gas-phase reaction MoOCl4 + Si(OH)(CH3)(OSiH3)2 → Mo(OSi(CH3)(OSiH3)2)(OH)Cl4, second reactant: a molecular model of a silanol beside a methyl; surface modeled: a low-k organosilicate by ωB97M-V//ωB97X-D3(BJ) (ωB97X-V for some structures) → Eckart κ(T) for the highest transition state at T = 100 °C 2.6, Eckart κ(T) for the highest transition state at T = 200 °C 1.8, Eckart κ(T) for the highest transition state at T = 300 °C 1.5, Eckart κ(T) for the highest transition state at T = 400 °C 1.3
gas-phase oxidative addition Mo(CH2CHCH2)Cp(CO) + CH3OH → MoH(CH2CHCH2)(CH3O)Cp(CO) by ωB97M-V//ωB97X-D3(BJ) → Eckart κ(T) for the highest transition state at T = 100 °C 2, Eckart κ(T) for the highest transition state at T = 200 °C 1.5, Eckart κ(T) for the highest transition state at T = 300 °C 1.4, Eckart κ(T) for the highest transition state at T = 400 °C 1.2
the gas-phase oxidative addition Ni(CO)3 + HI → NiHI(CO)3 by ωB97M-V//ωB97X-D3(BJ) → Eckart κ(T) for the highest transition state at T = 100 °C 1, Eckart κ(T) for the highest transition state at T = 200 °C 1, Eckart κ(T) for the highest transition state at T = 300 °C 1, Eckart κ(T) for the highest transition state at T = 400 °C 1
gas-phase oxidative addition Pt(acac)2 + NH3 → PtH(acac)2(NH2), acac: acetylacetonate by ωB97M-V//ωB97X-D3(BJ) → Eckart κ(T) for the highest transition state at T = 100 °C 3.1, Eckart κ(T) for the highest transition state at T = 200 °C 1.9, Eckart κ(T) for the highest transition state at T = 300 °C 1.5, Eckart κ(T) for the highest transition state at T = 400 °C 1.4
gas-phase abstraction Ru(cymene)(tmm) + OH → Ru(cyclo[C(CH(CH3)2)CHCHC(CH2)CHCH])(tmm) + H2O, cymene: p-cymene, tmm: trimethylenemethane by ωB97M-V//ωB97X-D3(BJ) → Eckart κ(T) for the highest transition state at T = 100 °C 1, Eckart κ(T) for the highest transition state at T = 200 °C 1, Eckart κ(T) for the highest transition state at T = 300 °C 1, Eckart κ(T) for the highest transition state at T = 400 °C 1
gas-phase abstraction Ir(EtCp)(cod) + H → Ir(cyclo[CH2CH2CHCHCH2CHCHCH])(EtCp) + H2, cod: 1,5-cyclooctadiene by ωB97M-V//ωB97X-D3(BJ) → Eckart κ(T) for the highest transition state at T = 100 °C 2.9, Eckart κ(T) for the highest transition state at T = 200 °C 2, Eckart κ(T) for the highest transition state at T = 300 °C 1.6, Eckart κ(T) for the highest transition state at T = 400 °C 1.4
gas-phase abstraction Ru(PhEt)(chd) + H → Ru(cyclo[C(CH2CH2)CHCHCHCHCH])(chd) + H2, PhEt: ethylbenzene, chd: 1,3-cyclohexadiene by ωB97M-V//ωB97X-D3(BJ) → Eckart κ(T) for the highest transition state at T = 100 °C 3.6, Eckart κ(T) for the highest transition state at T = 200 °C 2.2, Eckart κ(T) for the highest transition state at T = 300 °C 1.7, Eckart κ(T) for the highest transition state at T = 400 °C 1.5
gas-phase oxidative-addition pathway from Mo(CO)5 + SiH4 to MoH(SiH3)(CO)5 by ωB97M-V//ωB97X-D3(BJ) → Eckart κ(T) for the highest transition state at T = 100 °C 1, Eckart κ(T) for the highest transition state at T = 200 °C 1, Eckart κ(T) for the highest transition state at T = 300 °C 1, Eckart κ(T) for the highest transition state at T = 400 °C 1
the gas-phase protolysis Ru(EtCp)2 + HI → Ru(EtCp)I + EtCpH, EtCpH: 1-ethylcyclopentadiene by ωB97M-V//ωB97X-D3(BJ) → Eckart κ(T) for the highest transition state at T = 100 °C 1, Eckart κ(T) for the highest transition state at T = 200 °C 1, Eckart κ(T) for the highest transition state at T = 300 °C 1, Eckart κ(T) for the highest transition state at T = 400 °C 1
gas-phase reaction Ti(N(CH3)2)4 + C6H5OH → Ti(OC6H5)(N(CH3)2)3 + HN(CH3)2, second reactant: a molecular model of a phenolic hydroxyl; surface modeled: an oxidised carbon mask, or a resist by ωB97M-V//ωB97X-D3(BJ) → Eckart κ(T) for the highest transition state at T = 100 °C 1, Eckart κ(T) for the highest transition state at T = 200 °C 1, Eckart κ(T) for the highest transition state at T = 300 °C 1, Eckart κ(T) for the highest transition state at T = 400 °C 1
the gas-phase silylation SiH2Cl2 + SiHCl3 → SiH2ClSiCl3 + HCl by ωB97M-V//ωB97X-D3(BJ) → Eckart κ(T) for the highest transition state at T = 100 °C 2, Eckart κ(T) for the highest transition state at T = 200 °C 1.5, Eckart κ(T) for the highest transition state at T = 300 °C 1.3, Eckart κ(T) for the highest transition state at T = 400 °C 1.2
gas-phase ligand exchange Pt(acac)2 + BH3 → PtH(acac) + BH2OC(CH3)(CHC(CH3)(O)), acac: acetylacetonate by ωB97M-V//ωB97X-D3(BJ) → Eckart κ(T) for the highest transition state at T = 100 °C 1.1, Eckart κ(T) for the highest transition state at T = 200 °C 1, Eckart κ(T) for the highest transition state at T = 300 °C 1, Eckart κ(T) for the highest transition state at T = 400 °C 1
TiI4 + SiHCl3 → Ti(SiCl3)I3 + HI (silylation, gas phase) by ωB97M-V//ωB97X-D3(BJ) → Eckart κ(T) for the highest transition state at T = 100 °C 1.5, Eckart κ(T) for the highest transition state at T = 200 °C 1.3, Eckart κ(T) for the highest transition state at T = 300 °C 1.2, Eckart κ(T) for the highest transition state at T = 400 °C 1.1
the gas-phase abstraction MoCl5 + CH3 → MoCl4 + CH3Cl by ωB97M-V//ωB97X-D3(BJ) → Eckart κ(T) for the highest transition state at T = 100 °C 1, Eckart κ(T) for the highest transition state at T = 200 °C 1, Eckart κ(T) for the highest transition state at T = 300 °C 1, Eckart κ(T) for the highest transition state at T = 400 °C 1
gas-phase reaction MoO2Br2 + Si(OH)(OSiH3)3 → MoO(OSi(OSiH3)3)(OH)Br2, second reactant: a molecular model of a lone silanol; surface modeled: silica by ωB97M-V//ωB97X-D3(BJ) → Eckart κ(T) for the highest transition state at T = 100 °C 4.3, Eckart κ(T) for the highest transition state at T = 200 °C 2.3, Eckart κ(T) for the highest transition state at T = 300 °C 1.8, Eckart κ(T) for the highest transition state at T = 400 °C 1.5
gas-phase reaction CH3CH2OH + cyclo[CH2SiH2CH2SiH2] → CH3CH2OSiH2CH2SiH2CH3, second reactant: a molecular model of a carbosilane ring of two Si; surface modeled: a low-k organosilicate by ωB97M-V//ωB97X-D3(BJ) → Eckart κ(T) for the highest transition state at T = 100 °C 1.3, Eckart κ(T) for the highest transition state at T = 200 °C 1.2, Eckart κ(T) for the highest transition state at T = 300 °C 1.1, Eckart κ(T) for the highest transition state at T = 400 °C 1.1
the gas-phase protolysis SiH2Cl2 + H2O2 → SiHCl2OOH + H2 by ωB97M-V//ωB97X-D3(BJ) → Eckart κ(T) for the highest transition state at T = 100 °C 4.6, Eckart κ(T) for the highest transition state at T = 200 °C 2.3, Eckart κ(T) for the highest transition state at T = 300 °C 1.7, Eckart κ(T) for the highest transition state at T = 400 °C 1.5
vapor-phase CH3OH addition to CrO2Cl2 producing CrO(CH3O)(OH)Cl2 by ωB97M-V//ωB97X-D3(BJ) → Eckart κ(T) for the highest transition state at T = 100 °C 2.7, Eckart κ(T) for the highest transition state at T = 200 °C 1.8, Eckart κ(T) for the highest transition state at T = 300 °C 1.5, Eckart κ(T) for the highest transition state at T = 400 °C 1.3
gas-phase abstraction MoH2Cp2 + O → MoHCp2 + OH by ωB97M-V//ωB97X-D3(BJ) → Eckart κ(T) for the highest transition state at T = 100 °C 1, Eckart κ(T) for the highest transition state at T = 200 °C 1, Eckart κ(T) for the highest transition state at T = 300 °C 1, Eckart κ(T) for the highest transition state at T = 400 °C 1
gas-phase abstraction Ni(tmeda)Cl2 + SiH3 → Ni(tmeda)Cl + SiH3Cl, tmeda: tetramethylethylenediamine by ωB97M-V//ωB97X-D3(BJ) (ωB97X-V for some structures) → Eckart κ(T) for the highest transition state at T = 100 °C 1, Eckart κ(T) for the highest transition state at T = 200 °C 1, Eckart κ(T) for the highest transition state at T = 300 °C 1, Eckart κ(T) for the highest transition state at T = 400 °C 1
gas-phase reaction RuO4 + cyclo[NHSiH2NHSiH2] → RuO3(cyclo[NSiH2NHSiH2])(OH), second reactant: a molecular model of a silazane ring of two Si; surface modeled: silicon nitride by ωB97M-V//ωB97X-D3(BJ) (remark: spin-contaminated) → Eckart κ(T) for the highest transition state at T = 100 °C 4.4, Eckart κ(T) for the highest transition state at T = 200 °C 2.4, Eckart κ(T) for the highest transition state at T = 300 °C 1.8, Eckart κ(T) for the highest transition state at T = 400 °C 1.5
bimolecular gas-phase abstraction step SiCl3 + MoO2Br2 → SiBrCl3 + MoO2Br by ωB97M-V//ωB97X-D3(BJ) → Eckart κ(T) for the highest transition state at T = 100 °C 1, Eckart κ(T) for the highest transition state at T = 200 °C 1, Eckart κ(T) for the highest transition state at T = 300 °C 1, Eckart κ(T) for the highest transition state at T = 400 °C 1
the gas-phase ligand exchange SiF4 + AlCl3 → SiClF3 + AlCl2F by ωB97M-V//ωB97X-D3(BJ) → Eckart κ(T) for the highest transition state at T = 100 °C 1, Eckart κ(T) for the highest transition state at T = 200 °C 1, Eckart κ(T) for the highest transition state at T = 300 °C 1, Eckart κ(T) for the highest transition state at T = 400 °C 1
gas-phase reaction HfCl4 + SiH3NHSiH3 → Hf(N(SiH3)2)Cl3 + HCl, second reactant: a molecular model of an imide bridge; surface modeled: silicon nitride by ωB97M-V//ωB97X-D3(BJ) (remark: another of the model's groups binds in the highest saddle, which may lie too low) → Eckart κ(T) for the highest transition state at T = 100 °C 1, Eckart κ(T) for the highest transition state at T = 200 °C 1, Eckart κ(T) for the highest transition state at T = 300 °C 1, Eckart κ(T) for the highest transition state at T = 400 °C 1
gas-phase oxygen transfer Ru(chd)(CO)2 + N2O → RuO(chd)(CO)2 + N2, chd: 1,3-cyclohexadiene by ωB97M-V//ωB97X-D3(BJ) → Eckart κ(T) for the highest transition state at T = 100 °C 1.6, Eckart κ(T) for the highest transition state at T = 200 °C 1.3, Eckart κ(T) for the highest transition state at T = 300 °C 1.2, Eckart κ(T) for the highest transition state at T = 400 °C 1.2
gas-phase abstraction Ru(CH2CHCHCH2)(PhEt) + OH → Ru(cyclo[C(CHCH3)CHCHCHCHCH])(CH2CHCHCH2) + H2O, PhEt: ethylbenzene by ωB97M-V//ωB97X-D3(BJ) → Eckart κ(T) for the highest transition state at T = 100 °C 1, Eckart κ(T) for the highest transition state at T = 200 °C 1, Eckart κ(T) for the highest transition state at T = 300 °C 1, Eckart κ(T) for the highest transition state at T = 400 °C 1
SiH3N(CH3)2 + SiH2Cl2 → SiH3SiHCl2 + HN(CH3)2 (silylation, gas phase) by ωB97M-V//ωB97X-D3(BJ) → Eckart κ(T) for the highest transition state at T = 100 °C 1, Eckart κ(T) for the highest transition state at T = 200 °C 1, Eckart κ(T) for the highest transition state at T = 300 °C 1, Eckart κ(T) for the highest transition state at T = 400 °C 1
gas-phase reaction Pt(CH2CHCH2)2 + HCl → Pt(CH2CHCH2)Cl + CH3CHCH2 by ωB97M-V//ωB97X-D3(BJ) → Eckart κ(T) for the highest transition state at T = 100 °C 1.8, Eckart κ(T) for the highest transition state at T = 200 °C 1.4, Eckart κ(T) for the highest transition state at T = 300 °C 1.3, Eckart κ(T) for the highest transition state at T = 400 °C 1.2
the gas-phase oxidative addition Co(CO)3 + CH3CH2I → Co(C2H5)I(CO)3 by ωB97M-V//ωB97X-D3(BJ) → Eckart κ(T) for the highest transition state at T = 100 °C 1.1, Eckart κ(T) for the highest transition state at T = 200 °C 1.1, Eckart κ(T) for the highest transition state at T = 300 °C 1, Eckart κ(T) for the highest transition state at T = 400 °C 1
gas-phase oxidative-addition pathway from Co(CH2CHCH2)(CO)2 + HCl to CoH(CH2CHCH2)Cl(CO)2 by ωB97M-V//ωB97X-D3(BJ) → Eckart κ(T) for the highest transition state at T = 100 °C 1.2, Eckart κ(T) for the highest transition state at T = 200 °C 1.1, Eckart κ(T) for the highest transition state at T = 300 °C 1.1, Eckart κ(T) for the highest transition state at T = 400 °C 1.1
gas-phase oxygen transfer MoCp2 + N2O → MoOCp2 + N2 by ωB97M-V//ωB97X-D3(BJ) (remark: spin-contaminated) → κ_Eck at 100 °C for the highest TS along the path on the singlet PES 1, κ_Eck at 200 °C for the highest TS along the path on the singlet PES 1, κ_Eck at 300 °C for the highest TS along the path on the singlet PES 1, κ_Eck at 400 °C for the highest TS along the path on the singlet PES 1
gas-phase ligand exchange between Si(CH3)4 and AlCl3 to form SiCl(CH3)3 and Al(CH3)Cl2 by ωB97M-V//ωB97X-D3(BJ) → Eckart κ(T) for the highest transition state at T = 100 °C 1, Eckart κ(T) for the highest transition state at T = 200 °C 1, Eckart κ(T) for the highest transition state at T = 300 °C 1, Eckart κ(T) for the highest transition state at T = 400 °C 1